First-principles data

When F_O in monoclinic HfO2 (space group P2_1/c) (most stable geometry for each charge state) is calculated with DD-r2SCAN (remark: the supercell may bias an open shell's anisotropy; not checked against measurements), the slope of the defect formation energy versus biaxial strain in the (001) plane (tensile positive) for charge state 0 is -16 meV/% and the slope of defect formation energy vs. axial tensile strain, uniaxial stress in the [100] direction, q = 0 is -40 meV/%.

We ran ωB97X-D3(BJ) on gaseous AsH2(SiMe3) (name: (trimethylsilyl)arsine) and found that its zero point energy (ZPE) is 3.480 eV.

When a free-standing (10-10) film of 12 cation layers cut from α (corundum, R-3c) Al2O3 (indexed on a 4.8 × 4.8 × 13.0 Å cell, with 2 H2O taken up on each face per 62 Å² cell) is calculated with r2SCAN on r2SCAN+rVV10 geometries (remark: not checked against measurements), the formation energy from bulk corundum (α, R-3c) and free H2O molecules at 0 K is 205.1 meV per cation.

When a Ga atom (bonded to 4 O; 3.39 Å from the defect) at an O vacancy holding two H (charge 0; as two H on metals; the missing O was bonded to 3 Ga; nearest metals Ga at 1.6 Å, Ga at 2.0 Å, Ga at 2.1 Å, Ga at 3.5 Å and Ga at 3.5 Å) in amorphous Ga-Zn oxide (Ga:Zn = 5:1) is calculated with DFT-r2SCAN (remark: such values missed their lab check; a learned potential made the glass), the ⁷¹Ga quadrupolar coupling constant C_Q is 23.0 MHz and the electric field gradient asymmetry parameter is 0.78.

We ran DFT-PBEsol on a (111) SrTiO3/CaHfO3 perovskite SL (1/1 periodicity in cation planes, stress-free cell of Pc symmetry) (remark: not checked against measurements) and found that its calculated VBM–CBM gap is 2.98 eV.

When the reaction Ru(EtCp)2 → C14H17Ru* + H* (by C-H scission; Ru(EtCp)2 = bis(ethylcyclopentadienyl)ruthenium) at a full inhibitor layer of ethanol (bound by EtOH → C2H5O* + ½ H2; 4.7 per nm²), less one molecule per cell, on Cu (111), bare (A = 1.48 nm² per cell) is calculated with r2SCAN+rVV10 (remark: an unconfirmed saddle; the inhibitors move aside, over an unknown barrier), the atoms-in-molecules (AIM) charge of the reacting Cu atom at the transition state is 0.20 e, the atoms-in-molecules (AIM) charge of the reacting C atom at the transition state is -0.28 e and the atoms-in-molecules (AIM) charge of the reacting H atom at the transition state is -0.07 e.

We ran r2SCAN with semicore states on a Zn atom (bonded to 4 O at 1.92 to 2.06 Å) in amorphous In-Ga-Zn oxide (In:Ga:Zn = 1:1:2) (defect-free, quenched sample 3) (remark: such values missed their lab check; a learned potential made the glass) and found that its ⁶⁷Zn NMR quadrupolar coupling parameter C_Q is 30.1 MHz.

We ran PW6B95-D3(BJ) on a saddle from the learned potential OrbMol-v2 on the gas-phase reaction between TiF4 and SiF2 yielding the insertion product Ti(SiF3)F3 (remark: not checked against measurements; DFT didn't confirm this saddle) and found that its Eel(TS) − ΣE_el(isolated reactants) for the singlet path is 3.8 kJ mol⁻¹.

We ran r2SCAN+rVV10 on one W atom on suspended single-layer 1H-WSe2 with a pair of neighbouring V_Se in the upper face (relaxed adsorption geometry, approach from above) and found that its W Bader charge is 0.34 e, its atomic moment of tungsten by Hirshfeld analysis is 0.00 μB, its spin moment of the whole cell (N↑ − N↓) is 0 μB, its d_min(W-W) is 2.39 Å and its distance of closest approach between W and Se atoms is 2.58 Å.

We ran r2SCAN+rVV10 on O3 on trimethylsilylated α-cristobalite SiO2(101) (2.4 OSiMe3 and 2.4 OH per nm²) (molecularly adsorbed at 0.61 per nm²) (remark: one of several forms of this termination; at best metastable, as a reacted form is lower in r2SCAN+rVV10) and found that its energy cost of deforming the surface to its adsorbed geometry is 0.04 eV, its distortion energy of the adsorbate, E_dist,ads is 0.00 eV, its adsorbate-slab interaction energy, excluding deformation energies is -0.45 eV, its change in nonlocal dispersion energy on adsorption is -0.20 eV, its change in zero-point vibrational energy on adsorption is 0.03 eV and its highest adsorbate harmonic frequency is 1237 cm-1.

When a neutral Ge atom on Si's site in H-covered Si(001)-2×1, strained by −1.5% in its plane (2.29 nm² cell) is calculated with HSE06-D3(BJ)//r2SCAN+rVV10 (remark: r2SCAN+rVV10 missed its lab check), the segregation energy from the ninth to the top atomic layer, negative if favourable is 0.08 eV, the segregation energy to the 2nd atomic layer from the 9th (negative = energetically favored) is -0.01 eV, the E(layer 3, between dimer rows) − E(layer 9) is -0.03 eV, the segregation energy from the ninth to the third atomic layer (under a dimer row), negative if favourable is 0.03 eV, the E(layer 4, between dimer rows) − E(layer 9) is -0.03 eV and the energy of the atom in the fourth layer under a dimer row relative to the ninth layer is 0.04 eV.

We ran PW6B95-D3(BJ)//ωB97X-D3(BJ) on the reactant complex of the gas-phase ligand exchange RhCl(CO)2 + SiH(CH3)3 → RhH(CO)2 + SiCl(CH3)3 (singlet) (remark: not checked against measurements) and found that its H_rel (298 K, separated reactants as zero) is -95.0 kJ mol⁻¹.